Calculated properties

We ran AM05 on AgCuSc2Se4 (#121) (+0.75% [001] uniaxial strain) and found that its computed lowest direct band-gap energy E_dir is 1.359 eV.
When Pb4CdSTe4 (#166) (at a pressure of 4 GPa) is calculated with TPSS, the computed lowest direct band-gap energy E_dir is 0.623 eV.
When Ca2ScBiO6 (#148) is calculated with HSE06 hybrid DFT, the computed lowest direct band-gap energy E_dir is 4.275 eV, the directional harmonic mean hole mass ⟨1/mh*⟩⁻¹ is 1.211 mₑ, the modulus of rigidity (Hill average) is 73.96 GPa, the E_VRH is 187.4 GPa, the elastic tensor component C11 is 272.3 GPa and the elastic tensor component C12 is 115.3 GPa.
When Ca6Se3O2 (C2/m) is calculated with LAK, the computed lowest direct band-gap energy E_dir is 0.852 eV.
We ran PBE0-1/3 on CdHg2Zn3S6 (Pmm2) and found that its computed lowest direct band-gap energy E_dir is 3.135 eV.
We ran GW (G₀W₀@HSE06) on BaAg2SnS4 (I222) (-1.2% uniaxial strain along [010]) and found that its computed lowest direct band-gap energy E_dir is 2.502 eV.
We ran HSE06 hybrid DFT on GaAl6P4As3 (#160) and found that its computed lowest direct band-gap energy E_dir is 2.473 eV.
When Sr2AlO3H (I4mm) (+1.5% biaxial strain in the (110) plane) is calculated with HISS+SOC, the computed lowest direct band-gap energy E_dir is 6.585 eV.